| compound | system | theory | remark | shortest pseudocubic lattice parameter [Å] | intermediate edge length of the pseudocubic cell [Å] | long-axis lattice parameter of the pseudocubic cell [Å] |
|---|---|---|---|---|---|---|
| antipolar orthorhombic (Pbca) Hf0.5Zr0.5O2 with Y on 9.38% of the cation sites and P on 9.38% of the cation sites | stress-free, one quasi-random Hf13Zr13Y3P3O64 cell | r2SCAN+rVV10 | not checked against measurements | 5.042 | 5.152 | 5.297 |
| antipolar Pbca HfO2 co-doped with 6.25% Al and 3.12% Ti on the cation sublattice and charge-compensated by 1.56% vacancies on the O sublattice | stress-free, Hf29Al2TiO63 SQS supercell, one configuration | r2SCAN | not checked against measurements | 4.986 | 5.031 | 5.198 |
| Zn-doped tetragonal (P42/nmc) HfO2 with Zn on 9.38% of cation sites and compensating vacancies on 4.69% of O sites | stress-free, Hf29Zn3O61 SQS supercell, one configuration | r2SCAN+rVV10 | not checked against measurements; the tetragonal cell is distorted, and is tetragonal only on average | 5.063 | 5.074 | 5.096 |
| Ba-doped antipolar orthorhombic Pbca ZrO2 with 3.12% Ba on the cation sites and 1.56% charge-compensating O vacancies on the O sites | epitaxially strained to the (001) plane of the polar phase at -1% biaxial strain, in its own lowest-energy orientation, single Zr31BaO63 SQS | r2SCAN | not checked against measurements | 5.024 | 5.153 | 5.255 |
| ZrO2 with the antipolar Pbca structure | fully relaxed cell | r2SCAN | - | 5.045 | 5.098 | 5.270 |
| antipolar orthorhombic (Pbca) ZrO2 with Si on 12.5% of the cation sites, with the dopants clustered on neighbouring sites | fully relaxed Zr28Si4O64 supercell | r2SCAN+rVV10 | not checked against measurements | 5.001 | 5.047 | 5.211 |
| polar orthorhombic (Pca21) ZrO2 with Sc on 6.25% of the cation sites and compensating vacancies on 1.56% of the O sites | clamped to the polar phase's (001) plane at -1% biaxial strain, in its own lowest orientation, one quasi-random Zr30Sc2O63 cell | PBEsol | not checked against measurements | 4.999 | 5.115 | 5.194 |
| antipolar orthorhombic (Pbca) HfO2 with Y on 6.25% of the cation sites, Ti on 3.12% of the cation sites and compensating vacancies on 1.56% of the O sites | stress-free, one quasi-random Hf29Y2TiO63 cell | LDA | not checked against measurements | 4.975 | 5.004 | 5.184 |